Crystal	Symmetry	System	Functional	Remark	Result
Ge(100)-(2×1), with one H on each dimer atom	-	reaction Ge-H* + SiCl4 → Ge-SiCl3* + HCl (ligand exchange on a hydrogen-ended surface), 1.28 nm² cell	transition-state theory on HSE06-D3(BJ)//r2SCAN+rVV10	not checked against measurements	log10 of the rate constant of crossing the barrier in s⁻¹ (from the adsorbed state, 300 °C) -2.3; log10 of the rate constant of crossing the barrier in s⁻¹ (from the adsorbed state, 400 °C) 0.0
Si-N bond breaking in silicon nitride (modeled by the cluster Si(NH₂)₃-NH₂) by an aqueous HF/HOAc etchant	-	3 additional explicit water molecules, 1 M preassociated etchant, associative pathway	ωB97M-V/SMD//B3LYP-D4	this method missed its lab check; ωB97M-V's Si-N barriers are far below those from measured etch rates	Gibbs energy barrier at 25 °C (largest rise from the reactants or any minimum reached first, even off the path) 39.4 kJ/mol; log10 of the Eyring rate per bond in s⁻¹ (25 °C, 1 mol/L of preassociated etchant) 5.9
gas-phase reaction Sb(OMe)3 + H2O → Sb(OH)(OMe)2 + MeOH	-	-	ωB97M-V//PBE0-D3(BJ)	not checked against measurements; the barrier from the reactants' complex may be much higher	activation enthalpy at 298 K (one step, from separated reactants) 36.3 kJ/mol; Gibbs energy of activation at 298 K and 1 bar (one step, from separated reactants) 85 kJ/mol; Gibbs energy of activation at 500 K and 1 bar (one step, from separated reactants) 118 kJ/mol; Gibbs energy of activation at 700 K and 1 bar (one step, from separated reactants) 150 kJ/mol
InGaZnO₄ with an amorphous structure	-	O atom (bonded to 1 In, 2 Ga and 1 Zn; to 2 Ga and 1 Zn without the defect; 3.25 Å from the defect) at an O vacancy (charge +2; the missing O was bonded to 1 In, 2 Ga and 1 Zn; nearest metals In at 2.3 Å, Zn at 2.3 Å, Ga at 2.4 Å, Ga at 2.7 Å and Ga at 2.9 Å)	HSE06 on r2SCAN geometries	such values missed their lab check; a learned potential made the glass; includes a lasting rearrangement of the glass	quadrupole coupling C_Q of ¹⁷O 2.80 MHz
fcc Cu(111) / ~10 Å melt-quenched Ti₃SiN₄ / fcc Cu(111) junction	-	E_min of 3 small samples, layers bottom to top, close-packed rows parallel, leads mutually aligned	r2SCAN + Landauer transport	this method missed its lab check on sharp joins of pure metals; a learned potential made the glass	specific resistance 5.24 fΩ m²; mean electron reflection probability 85.4 %; Landauer conductance per area 0.1629 ×10¹⁵ S/m²
Gd/F co-doped ZrO₂ (antipolar o-phase, Pbca, 6.25% Gd on cation sites, 3.12% F on anion sites)	-	fully relaxed, single Zr₃₀Gd₂O₆₂F₂ SQS	HSE06 on r2SCAN+rVV10 geometries	not checked against measurements	energy relative to the polar Pca21 phase -3.1 meV per formula unit
isolated Co⁰–Sr⁰ atom pair	-	lowest electronic state found, relative to the separated-atom limit	scalar-relativistic r2SCAN	not checked against measurements; r2SCAN's free Co atom has a configuration that isn't the lowest in CCSD(T)	interaction energy (0.9 Å apart) 171.3 eV; interaction energy (1 Å apart) 101.6 eV; interaction energy (1.1 Å apart) 61.29 eV; interaction energy (1.2 Å apart) 36.92 eV; interaction energy (1.3 Å apart) 21.84 eV; interaction energy (1.4 Å apart) 12.53 eV
perovskite KTaO3	-	(001) film at -2% biaxial strain, space group P4mm, pseudocubic axes a ≤ b	r2SCAN+rVV10	not checked against measurements; the cell is polar, so this may be a frozen ferroelectric's response; the soft mode is very sensitive to the pseudopotentials	ionic polarization from formal charges 18.1 μC/cm²
pentatitanium trisilicide	P6₃/mcm	0.2 at% Si above stoichiometry	r2SCAN + transition-state theory with r2SCAN vibrations	this method missed its lab check on diffusion in compounds; a lower path may exist	Arrhenius activation energy at 300 °C of the net-transport (not tracer) diffusivity of Ti (in the basal plane) 4.88 eV; log10 of the net-transport (not tracer) diffusivity of Ti in cm²/s at 100 °C (in the basal plane) -67.1; log10 of the net-transport (not tracer) diffusivity of Ti in cm²/s at 300 °C (in the basal plane) -44.0; log10 of the net-transport (not tracer) diffusivity of Ti in cm²/s at 400 °C (in the basal plane) -37.7; prefactor of the net-transport (not tracer) diffusivity of Ti (in the basal plane) 0.08 cm²/s; activation volume of the net-transport (not tracer) diffusivity of Ti (in the basal plane) 1.29 atomic volumes
SrAg₄Sb₂	R3̄m	r2SCAN-optimized geometry	HSE	-	product ρλ of resistivity and mean free path (constant mean free path, along a) 72.0 ×10⁻¹⁶ Ω m²; product ρλ of resistivity and mean free path (constant mean free path, along c) 89.7 ×10⁻¹⁶ Ω m²; product ρλ of resistivity and mean free path (constant mean free path, from the conductivity's mean over directions) 77.1 ×10⁻¹⁶ Ω m²
gas-phase reaction GeBr4 + NH3 → GeBr3(NH2) + HBr	-	-	transition-state theory on CCSD(T)//PBE0-D3(BJ)	not checked against measurements; the barrier from the reactants' complex may be much higher	log10 of the rate per molecule in s⁻¹ under 100 Pa of the co-reactant (200 °C) -5.1; log10 of the rate per molecule in s⁻¹ under 100 Pa of the co-reactant (300 °C) -3.8; log10 of the rate per molecule in s⁻¹ under 100 Pa of the co-reactant (400 °C) -2.8
In-Ga-Zn oxide (amorphous, 2:1:1 metal atomic ratio)	-	O atom (bonded to 2 In, 1 Ga and 1 Zn; 3.35 Å from the defect) at interstitial H (charge +1; as a hydroxyl; nearest metals In at 2.6 Å, In at 2.8 Å, Ga at 2.8 Å, In at 2.9 Å and Ga at 3.1 Å)	HSE06 on r2SCAN geometries	such values missed their lab check; a learned potential made the glass	quadrupole coupling C_Q of ¹⁷O 4.11 MHz
In-Ga-Zn oxide (amorphous, 5:1:3 metal atomic ratio)	-	In atom (neighbours O at 2.07, 2.10, 2.15, 2.15 and 2.23 Å; nearest metal Zn at 2.94 Å; 2.32 Å from the defect) at an O vacancy (charge +2; the missing O was bonded to 3 In and 1 Ga; nearest metals In at 2.3 Å, In at 2.3 Å, Ga at 2.5 Å, In at 2.6 Å and In at 3.4 Å)	r²SCAN	not checked against measurements; a learned potential made the glass; without the cell's charged background, about 0.2 eV higher per unit of positive charge; with the core hole its sign may differ	initial-state In 1s binding-energy shift (relative to its element's mean in the defect-free film) 0.32 eV; initial-state In 1s binding-energy shift (relative to the same atom without the defect) 0.39 eV
Y- and F-doped o-Hf₀.₅Zr₀.₅O₂ (Pca2₁), Y on 6.25% of cation sites and F on 3.12% of anion sites	-	zero stress, one Hf₁₅Zr₁₅Y₂O₆₂F₂ SQS supercell, coherent switching path through the t-phase	GGA-PBEsol	not checked against measurements	switching barrier 57.5 meV per formula unit; energy of the reversed state relative to the start, with the dopants left in place 11.3 meV per formula unit; spontaneous polarization (half the charge switched along c) 50.7 μC/cm²
molybdenum complex Mo(cyclo-CCHCHCHCH)(CH₂CHCH₂)(CO)₂ adsorbed on the (111) face of Mo	-	-	r2SCAN+rVV10//rev-vdW-DF2	the same calculation in rev-vdW-DF2 missed its lab check; some starts fell apart, so it may be short-lived	formation energy (against Mo(s), CH4(g), H2O(g) and H2(g)) 9.14 eV
nickel monophosphide	Pbca	DFT-r2SCAN optimised structure, a0 < c0 < b0	LAK + Boltzmann transport with a constant mean free path	the same calculation in r2SCAN missed its lab check; the mean Hall coefficient's sign depends on the scattering that is assumed	ordinary weak-field Hall coefficient at 295 K (negative if electron-like) (field along a) 8.67 ×10⁻¹⁰ m³/C; ordinary weak-field Hall coefficient at 295 K (negative if electron-like) (field along b) 1.67 ×10⁻¹⁰ m³/C; ordinary weak-field Hall coefficient at 295 K (negative if electron-like) (field along c) -9.93 ×10⁻¹⁰ m³/C; ordinary weak-field Hall coefficient at 295 K (negative if electron-like) (averaged over directions) 0.135 ×10⁻¹⁰ m³/C
AlHMe2 adsorbed on bare Co(0001)	-	coverage 1.19 per nm², reacted: split into AlCH3 (on Co), H (on Co) and CH3 (on Co), 1 Al-H and 1 Al-C bonds opened	rev-vdW-DF2	-	shortest bond from adsorbate Al to surface Co 2.40 Å
bare Cu(111) slab	-	(diisopropylamino)silane adsorbed on a full inhibitor layer of butanethiol (bound by BuSH → C4H9S* + ½ H2; 6.1 per nm²), lateral cell area: 1.48 nm²	transition-state theory on optB88-vdW//r2SCAN+rVV10	not checked against measurements; with estimated vibrations	log10 of the rate constant of molecular desorption in s⁻¹ (150 °C) 12.5
Re₂Al	I4/mmm	disorder due to antisite defects, degree of long-range order η = -0.01, 1 for perfect order, 0 for a random alloy	r2SCAN on PBEsol geometries	a cell changed shape, which a film might not allow	density of states at the Fermi level 0.51 states/(eV atom); energy above the perfect crystal 0.251 eV/atom
formation of the PF₃⁺/F⁻ ion pair in electron collisions with free PF₄ molecules	-	-	B2GP-PLYP-D3(BJ)//ωB97X-D3(BJ)	not checked against measurements	thermochemical threshold energy at 0 K 10.25 eV
ordered Hf₀.₅Zr₀.₅O₂	Pc	F_O-W_Hf pair, ordered phase of the alloy, minimum-energy defect configuration at each q	r²SCAN	the supercell may bias an open shell's anisotropy; not checked against measurements	lowest principal value of the elastic dipole (positive if it expands the crystal) (charge 0) 2.5 eV; middle principal value of the elastic dipole (positive if it expands the crystal) (charge 0) 4.4 eV; highest principal value of the elastic dipole (positive if it expands the crystal) (charge 0) 6.4 eV
bare Pt(111) slab	-	reaction Hf(NMe2)4 → C8H23HfN4* + H* (by C-H scission; Hf(NMe2)4 = tetrakis(dimethylamido)hafnium) at a full inhibitor layer of aniline (bound by aniline → aniline*; 1.8 per nm²), less one molecule per cell,, lateral cell area 1.67 nm², under 10 Pa of gas	transition-state theory on r2SCAN+rVV10	not checked against measurements; with estimated vibrations	Arrhenius activation energy of the reaction from the adsorbed state (250 °C) 0.99 eV; log10 of the prefactor of the reaction from the adsorbed state in s⁻¹ (250 °C) 13.1; log10 of the rate constant of the reaction from the adsorbed state in s⁻¹ (250 °C) 3.5; log10 of the reverse rate constant in s⁻¹ (250 °C) 7.2; log10 of the reaction probability per collision (250 °C) 0.0
4H-silicon carbide	-	F_C, quasi-cubic C site, spin moment 0 μB in charge state +1 and 1 μB in charge state 0	HSE	from an extrapolated curve; such barriers missed their lab check, and real ones can be far lower	classical capture barrier from the configuration-coordinate curves (electron capture at charge +1) 0.02 eV; Marcus capture barrier (electron capture at charge +1) 0.04 eV; Marcus capture barrier (hole capture at charge 0) 2.30 eV
bare TiC(100)	-	etch step HBr(g) → Br (on 1 Ti) + H (on 1 C) (HBr breaking its H-Br bond), 1.21 nm² cell	rev-vdW-DF2//r2SCAN+rVV10	not checked against measurements	reaction energy (from the separated reactants to the product) -1.22 eV
amorphous TiO₂ with 4.1 OH per 100 Å² of surface	-	tetrakis(dimethylamido)titanium adsorbed on a full inhibitor layer of acetic acid (bound by AcOH + OH* → C2H3O2* + H2O; 4.1 per nm²), less one molecule per cell,, lateral cell area: 1.46 nm²	HSE06-D3(BJ)//r2SCAN+rVV10	not checked against measurements; one patch of a glass that a learned potential made	molecular adsorption energy (negative if bound) -1.02 eV
the gas-phase reaction Sn(OMe)2 → SnH(OMe) + HCHO	-	-	ωB97M(2)//PBE0-D3(BJ)	not checked against measurements; the saddle lies below the separated products	activation enthalpy at 298 K (one step) 148.7 kJ/mol
gas-phase dissociative ionization e⁻ + InCl3(NCMe) → InCl3⁺ + MeCN + 2 e⁻	-	NCMe: acetonitrile	B2GP-PLYP-D3(BJ)//ωB97X-D3(BJ)	not checked against measurements	thermochemical threshold energy at 0 K 11.98 eV
the reaction Ir(Me-amd)(CO)2* + H* → Ir(CO)2* + HMe-amd* on Si-terminated IrSi(011) (axes b < a < c)	-	HMe-amd: N,N'-dimethylacetamidine, Me-amd: N,N'-dimethylacetamidinate	rev-vdW-DF2	this method missed its lab check	activation barrier from the separately adsorbed reactants 0.48 eV
surface-fluorinated α-Al₂O₃(0001), 15.3 F nm⁻²	-	reaction Al(CH3)* + 2 F* → Al vacancy + AlF2(CH3)(g) at a top Al atom (originally bonded to 3 O and 3 F), lateral cell area of 1.37 nm²	RPBE//r2SCAN+rVV10	not checked against measurements	desorption energy of the etch product 1.05 eV
gas-phase ligand exchange Pt(MeCp)(CH3)3 + AlCl3 → Pt(CH3)3Cl + Al(MeCp)Cl2	-	-	ωB97X-D3(BJ)	-	reaction entropy at 298 K and 1 bar 25.1 J/(mol K); zero-point contribution to the reaction enthalpy -0.5 kJ/mol
product complex of the gas-phase silylation Cu(P(CH3)3)(acac) + SiH4 → Cu(P(CH3)3)(SiH3) + Hacac	-	singlet; Hacac: acetylacetone (enol), acac: acetylacetonate	PBE0-D3(BJ)//ωB97X-D3(BJ)	not checked against measurements	enthalpy at 298 K relative to the separated reactants 32.1 kJ/mol
gas-phase reaction Mo2Cl8 → 2 MoCl4	-	-	rev-vdW-DF2//PBE0-D3(BJ)	not checked against measurements; a ground state's spin is unsure	dissociation enthalpy at 298 K 38.0 kJ/mol